crystal; system; method; remark; result
InGaZnO4 (amorphous, quench rate = 270 K/ps); "O atom (bonded to 1 In, 1 Ga and 1 Zn; 2.79 Å from the defect) at interstitial H (charge +1; as a hydroxyl; nearest metals Zn at 2.4 Å, In at 2.6 Å, Ga at 2.6 Å, In at 2.8 Å and In at 2.9 Å)"; HSE06 on r²SCAN geometries; "such values missed their lab check; a learned potential made the glass"; ¹⁷O quadrupolar coupling constant C_Q 5.54 MHz
amorphous In2O3; "O atom (bonded to 4 In; to 3 In without the defect; 3.46 Å from the defect) at an O vacancy (charge +2; the missing O was bonded to 4 In; nearest metals In at 2.1 Å, In at 2.2 Å, In at 2.3 Å, In at 2.7 Å and In at 3.5 Å)"; HSE06 on r²SCAN geometries; "such values missed their lab check; a learned potential made the glass; the structure isn't a minimum in HSE06; includes a lasting rearrangement of the glass; the sign means little, as η is near 1"; ¹⁷O quadrupolar coupling constant C_Q 2.33 MHz
amorphous In-Ga-Zn oxide (In:Ga:Zn = 5:1:3); O atom (bonded to 3 In and 1 Zn at 2.01 to 2.25 Å), defect-free, quenched sample 1; r²SCAN with semicore states; "such values missed their lab check; a learned potential made the glass; the sign means little, as η is near 1"; ¹⁷O quadrupolar coupling constant C_Q 1.83 MHz
amorphous oxide of In and Zn in the atomic ratio 2:1; "O atom (bonded to 3 In and 1 Zn; 3.20 Å from the defect) at interstitial H (charge -1; as a hydroxyl; nearest metals Zn at 2.2 Å, In at 2.6 Å, Zn at 2.9 Å, In at 3.1 Å and In at 3.1 Å)"; HSE06 on r²SCAN geometries; "such values missed their lab check; a learned potential made the glass; the structure isn't a minimum in HSE06; it may ionize in a larger cell; metals trap two of the electrons, and in HSE06 such forms are almost never as stable as charge +1; includes a lasting rearrangement of the glass"; ¹⁷O quadrupolar coupling constant C_Q -2.93 MHz
amorphous In-Ga-Zn-O (In:Ga:Zn = 4:2:3); "O atom (bonded to 2 In, 1 Ga and 1 Zn; 2.85 Å from the defect) at interstitial H (charge -1; as a hydroxyl; nearest metals Zn at 2.4 Å, In at 2.6 Å, In at 2.6 Å, In at 3.0 Å and In at 3.0 Å)"; HSE06 on r²SCAN geometries; "such values missed their lab check; a learned potential made the glass; it may ionize in a larger cell; metals trap two of the electrons, and in HSE06 such forms are almost never as stable as charge +1; includes a lasting rearrangement of the glass; the sign means little, as η is near 1"; ¹⁷O quadrupolar coupling constant C_Q -3.48 MHz
amorphous In-Ga-Zn-O (In:Ga:Zn = 1:1:2); "O atom (bonded to 1 In and 2 Ga; 3.28 Å from the defect) at an O vacancy (charge +2; the missing O was bonded to 1 In, 1 Ga and 2 Zn; nearest metals Zn at 2.4 Å, In at 2.5 Å, Zn at 2.7 Å, Zn at 2.9 Å and Ga at 3.0 Å)"; HSE06 on r²SCAN geometries; "such values missed their lab check; a learned potential made the glass; includes a lasting rearrangement of the glass"; ¹⁷O quadrupolar coupling constant C_Q 5.38 MHz
amorphous In-Ga-Zn-O (In:Ga:Zn = 5:1:6); "O atom (bonded to 2 In and 2 Zn; to 2 In and 1 Zn without the defect; 3.43 Å from the defect) at interstitial H (charge -1; as a hydroxyl; nearest metals Zn at 2.1 Å, In at 2.4 Å, Zn at 2.5 Å, Zn at 2.6 Å and Zn at 2.9 Å)"; r2SCAN; "such values missed their lab check; a learned potential made the glass; the structure isn't a minimum in HSE06; it may ionize in a larger cell; metals trap two of the electrons, and in HSE06 such forms are almost never as stable as charge +1; includes a lasting rearrangement of the glass"; "¹⁷O quadrupolar coupling constant C_Q -1.83 MHz; electric-field-gradient (EFG) asymmetry η 0.46"
amorphous oxide of In and Ga in the atomic ratio 1:1; O atom (bonded to 3 In and 1 Ga at 1.85 to 2.42 Å), pristine structure from quench run 3; HSE06 on r²SCAN geometries; "such values missed their lab check; a learned potential made the glass"; ¹⁷O quadrupolar coupling constant C_Q 2.95 MHz